With HSE, we obtain for Co on B's site in h-BN (space group P63/mmc) a transition level above valence band (+1/0) of 1.15 eV, a transition level below conduction band (+1/0) of 4.37 eV, a transition level above valence band (0/-1) of 2.64 eV, a transition level below conduction band (0/-1) of 2.88 eV, a transition level above valence band (-1/-2) of 5.46 eV and a transition level below conduction band (-1/-2) of 0.06 eV.
Calculations on substitutional scandium on the magnesium site in La₃MgAlS₇ (space group #173) with HSE yield a transition level above valence band (+1/0) of 2.91 eV, a transition level below conduction band (+1/0) of 0.46 eV, a transition level above valence band (0/-1) of 3.35 eV and a transition level below conduction band (0/-1) of 0.02 eV.
With r2SCAN with HSE06 band edges, we obtain for substitutional carbon on the oxygen site in orthorhombic-I ZrO₂ (on the 8c site with fractional coordinates (0.0, 0.02, 0.74)) a transition level above valence band (+4/+3) of 2.66 eV, a transition level below conduction band (+4/+3) of 2.72 eV, a transition level above valence band (-1/-2) of 3.06 eV and a transition level below conduction band (-1/-2) of 2.31 eV.
With r2SCAN with HSE06 band edges, we obtain for substitutional nitrogen on the oxygen site in Ba₂ZnMoO₆ (space group #225) a transition level above valence band (+3/+2) of 1.22 eV and a transition level below conduction band (+3/+2) of 2.40 eV.
With HSE, we obtain for substitutional niobium on the tin site paired with a vacancy on the oxygen sublattice in rutile SnO₂ (remark: at or just beyond a band edge in HSE06) a transition level above valence band (+1/0) of 3.18 eV and a transition level below conduction band (+1/0) of -0.34 eV.
Calculations on substitutional chromium on the niobium site in Ba₂LaNbO₆ (space group #12) with HSE (remark: further charges may be stable) yield a transition level above valence band (+1/0) of 0.81 eV, a transition level below conduction band (+1/0) of 3.77 eV, a transition level above valence band (0/-1) of 1.47 eV, a transition level below conduction band (0/-1) of 3.11 eV, a transition level above valence band (-1/-2) of 2.28 eV and a transition level below conduction band (-1/-2) of 2.30 eV.
With r2SCAN with HSE06 band edges, we obtain for Cu vacancy in AgCu2PS4 (space group Pmn21) a transition level above valence band (0/-1) of 0.11 eV and a transition level below conduction band (0/-1) of 2.31 eV.
Calculations on F on O's site in ZnGaON (space group Pca21) with r2SCAN with HSE06 band edges yield a transition level above valence band (+1/0) of 2.65 eV and a transition level below conduction band (+1/0) of 0.03 eV.
With r2SCAN with HSE06 band edges, we obtain for substitutional magnesium on the sodium site in Na₂Li(NH₂)₃ (space group #84) (2f position, fractional coordinates 0.5, 0.5, 0.25) a transition level above valence band (+1/0) of 3.96 eV and a transition level below conduction band (+1/0) of 0.03 eV.
Calculations on substitutional aluminum on the germanium site in BeGeAs₂ (space group #122) with r2SCAN with HSE06 band edges yield a transition level above valence band (0/-1) of 0.04 eV and a transition level below conduction band (0/-1) of 1.26 eV.
Calculations on substitutional fluorine on the oxygen site in Mg₂ZnO₃ (space group #36) (Wyck. 4a, frac. coords. 0 0.33 0.89) with HSE yield a transition level above valence band (+1/0) of 4.19 eV and a transition level below conduction band (+1/0) of 0.11 eV.
With HSE, we obtain for substitutional nitrogen on the oxygen site in anticotunnite Li₂O a transition level above valence band (+2/+1) of 1.15 eV, a transition level below conduction band (+2/+1) of 6.34 eV, a transition level above valence band (+1/0) of 1.24 eV, a transition level below conduction band (+1/0) of 6.25 eV, a transition level above valence band (0/-1) of 2.51 eV and a transition level below conduction band (0/-1) of 4.98 eV.
With r2SCAN+rVV10 with HSE06 band edges, we obtain for a vacancy on the aluminum sublattice in AuAlTe₂ (space group #72) a transition level above valence band (+1/0) of 0.20 eV, a transition level below conduction band (+1/0) of 1.21 eV, a transition level above valence band (0/-1) of 0.47 eV, a transition level below conduction band (0/-1) of 0.93 eV, a transition level above valence band (-1/-2) of 1.18 eV and a transition level below conduction band (-1/-2) of 0.23 eV.
With r2SCAN with HSE06 band edges, we obtain for substitutional iron on the beryllium site in BeCN₂ (space group #122) a transition level above valence band (+1/0) of 1.73 eV, a transition level below conduction band (+1/0) of 4.08 eV, a transition level above valence band (0/-1) of 4.01 eV, a transition level below conduction band (0/-1) of 1.80 eV, a transition level above valence band (-1/-2) of 4.83 eV and a transition level below conduction band (-1/-2) of 0.98 eV.
With HSE, we obtain for hydrogen in an interstitial position in As₂Se₃ (space group #12) a transition level above valence band (+1/-1) of 0.78 eV and a transition level below conduction band (+1/-1) of 0.22 eV.
With HSE, we obtain for substitutional boron on the aluminum site paired with substitutional silicon on the aluminum site in AlN a transition level above valence band (+2/+1) of 0.16 eV, a transition level below conduction band (+2/+1) of 5.44 eV, a transition level above valence band (+1/0) of 4.96 eV, a transition level below conduction band (+1/0) of 0.64 eV, a transition level above valence band (0/-1) of 5.15 eV and a transition level below conduction band (0/-1) of 0.45 eV.
Calculations on Fe on Zn's site in Zn2Si2SbAs3 (space group C2) with HSE yield a transition level above valence band (0/-1) of 1.25 eV and a transition level below conduction band (0/-1) of 0.14 eV.
Calculations on O vacancy in Ba3Zr2O7 (space group I4/mmm) (site 2b at 0 0 0.5) with DD-RSH-CAM (remark: further charges may be stable) yield a transition level above valence band (+2/+1) of 4.20 eV, a transition level below conduction band (+2/+1) of 1.73 eV, a transition level above valence band (+1/0) of 5.16 eV and a transition level below conduction band (+1/0) of 0.77 eV.
With HSE, we obtain for substitutional oxygen on the nitrogen site in Li₂CN₂ (space group #139) a transition level above valence band (+1/0) of 3.10 eV, a transition level below conduction band (+1/0) of 1.80 eV, a transition level above valence band (0/-1) of 3.68 eV and a transition level below conduction band (0/-1) of 1.21 eV.
Calculations on substitutional carbon on the oxygen site in ZnSe₂O₅ (space group #60) (on the 4c site with fractional coordinates (0, 0.43, 0.25)) with HSE (remark: further charges may be stable) yield a transition level above valence band (+1/0) of 2.32 eV, a transition level below conduction band (+1/0) of 2.09 eV, a transition level above valence band (0/-2) of 2.45 eV and a transition level below conduction band (0/-2) of 1.95 eV.
Calculations on N on O's site in Lu2SiO5 (space group P21/c) (site 4e at 0.29 0.06 0.3) with HSE yield a transition level above valence band (+1/0) of 1.25 eV, a transition level below conduction band (+1/0) of 5.10 eV, a transition level above valence band (0/-1) of 2.22 eV and a transition level below conduction band (0/-1) of 4.13 eV.
Calculations on substitutional fluorine on the sulfur site in BaAg₂SnSeS₃ (space group #1) (Wyck. 1a, frac. coords. 0.56 0.65 0.48) with r2SCAN+rVV10 with HSE06 band edges yield a transition level above valence band (+1/-1) of 0.25 eV and a transition level below conduction band (+1/-1) of 0.96 eV.
With HSE, we obtain for substitutional arsenic on the sulfur site in InGeS₃ (space group #162) a transition level above valence band (+3/+2) of 0.34 eV, a transition level below conduction band (+3/+2) of 1.57 eV, a transition level above valence band (+2/+1) of 0.60 eV, a transition level below conduction band (+2/+1) of 1.31 eV, a transition level above valence band (+1/-1) of 1.10 eV and a transition level below conduction band (+1/-1) of 0.81 eV.
Calculations on interstitial O in K3VO3S (space group P21/m) with HSE (remark: further charges may be stable) yield a transition level above valence band (+1/0) of 0.71 eV, a transition level below conduction band (+1/0) of 3.62 eV, a transition level above valence band (0/-2) of 3.24 eV and a transition level below conduction band (0/-2) of 1.09 eV.
With DD-RSH-CAM, we obtain for hydrogen in an interstitial position in α-MgAgSb a transition level above valence band (+1/0) of 0.15 eV and a transition level below conduction band (+1/0) of 0.00 eV.
With r2SCAN with HSE06 band edges, we obtain for F on O's site in SrSc2O4 (space group Pnma) (site 4c at 0.38 0.25 0.52) (remark: further charges may be stable) a transition level above valence band (+1/0) of 5.04 eV and a transition level below conduction band (+1/0) of 0.11 eV.
With HSE, we obtain for substitutional chlorine on the oxygen site in mazorite (Ba₃(PO₄)₂) (on the 6c site with fractional coordinates (0, 0, 0.33)) a transition level above valence band (+1/-1) of 4.58 eV and a transition level below conduction band (+1/-1) of 2.42 eV.
With HSE, we obtain for Ga on Hf's site next to W on Hf's site in HfZrO4 (space group Pc) (an ordered alloy) (remark: a level of Ga_Hf–W_Hf may be missing) a transition level above valence band (+2/+1) of 0.55 eV, a transition level below conduction band (+2/+1) of 5.03 eV, a transition level above valence band (+1/0) of 3.33 eV, a transition level below conduction band (+1/0) of 2.26 eV, a transition level above valence band (0/-1) of 3.80 eV and a transition level below conduction band (0/-1) of 1.78 eV.
Calculations on a vanadium self-interstitial in Zn₂VN₃ (space group #36) with r2SCAN with HSE06 band edges (remark: further charges may be stable) yield a transition level above valence band (+4/+3) of 0.68 eV, a transition level below conduction band (+4/+3) of 1.67 eV, a transition level above valence band (+3/+2) of 1.32 eV, a transition level below conduction band (+3/+2) of 1.02 eV, a transition level above valence band (+2/+1) of 1.78 eV and a transition level below conduction band (+2/+1) of 0.56 eV.
With PBE0, we obtain for substitutional germanium on the yttrium site paired with a vacancy on the yttrium sublattice in C-type Y₂O₃ (remark: the host may rearrange around Ge_Y–v_Y(+1)) a transition level above valence band (+1/-2) of 2.14 eV.
With r2SCAN with HSE06 band edges, we obtain for a vacancy on the bismuth sublattice in BiZn₂VO₆ (space group #2) a transition level above valence band (+1/0) of 1.40 eV, a transition level below conduction band (+1/0) of 2.64 eV, a transition level above valence band (-2/-3) of 2.05 eV and a transition level below conduction band (-2/-3) of 1.99 eV.
With DD-RSH-CAM, we obtain for a vacancy on the phosphorus sublattice in ZnSiAsP (space group #24) a transition level above valence band (+1/0) of 0.72 eV, a transition level below conduction band (+1/0) of 1.13 eV, a transition level above valence band (0/-1) of 0.92 eV and a transition level below conduction band (0/-1) of 0.94 eV.